DFT results

Q: What does WC give for a (0 1 0) slab of monoclinic LiMgCl2Br (space group #11) (5.6 Å thick film)?
A: The E_vac − E_VBM is 6.95 eV.

Q: What does WC give for the (001) surface of InAs (space group P42/mnm) (4.3 Å film)?
A: The E_vac − E_VBM is 5.36 eV.
Experimentally, InAs (F-43m) has an ionisation energy of 5.3 eV (photoemission threshold).

Task: estimate the rVV10 result for a two-dimensional crystal of tetragonal ThOPo (space group #129) (layer count 2).
Answer: E_vac − E_VBM 5.11 eV

Q: What does r2SCAN+D3(BJ) give for a (1 0 0) slab of orthorhombic BeZnS2 (space group #33) (15.5 Å thick film)?
A: The E_vac − E_VBM is 6.44 eV.

Task: estimate the HISS result for a (0 1 0) slab of orthorhombic CsHO (space group #62) (8.6 Å thick film).
Answer: E_vac − E_VBM 4.85 eV

Task: estimate the r2SCAN+D3(BJ) result for a two-dimensional crystal of monoclinic ordered Hf0.8Zr0.2S1.6Te0.4 (space group #12) (layer count 2).
Answer: E_vac − E_VBM 5.22 eV

Q: What does HSE06 give for a two-dimensional crystal of ordered InTe0.25Se0.375S0.375 (remark: doubtful)?
A: The E_vac − E_VBM is 5.99 eV.

Q: What does r2SCAN give for a (1 0 0) slab of orthorhombic ordered PbSe0.75Te0.25 (space group #44) (6.2 Å thick film)?
A: The E_vac − E_VBM is 4.50 eV.

Q: What does BLYP+D3 give for the (100) surface of Ag3AsS4 (space group Pmn21) (7.7 Å film)?
A: The E_vac − E_VBM is 5.36 eV.

Task: estimate the LDA result for a (1 0 0) slab of orthorhombic PbSbO2I (space group #63) (11.5 Å thick film).
Answer: E_vac − E_VBM 6.34 eV

Q: What does rev-vdW-DF2 give for a (11-20) slab of trigonal SnHgS2 (space group #164) (7.3 Å thick film)?
A: The E_vac − E_VBM is 4.89 eV.

Q: What does HSE06 give for the (010) surface of TiGeN2O (space group Cc) (9.0 Å film)?
A: The E_vac − E_VBM is 5.99 eV.

Task: estimate the r2SCAN result for a (11-20) slab of hexagonal ordered BaZnSi0.5Sn0.5 (space group #187) (9.0 Å thick film).
Answer: E_vac − E_VBM 3.20 eV

Q: What does r2SCAN give for the (010) surface of InTiF5 (space group Imm2) (4.5 Å film)?
A: The E_vac − E_VBM is 7.70 eV.

Task: estimate the LDA result for a two-dimensional crystal of stibnite Sb2S3 (1-layer slab).
Answer: E_vac − E_VBM 5.65 eV

Task: estimate the HSE06 result for a (0001) slab of rhombohedral Mg3V2O8 (space group #166) (9.1 Å thick film).
Answer: E_vac − E_VBM 8.00 eV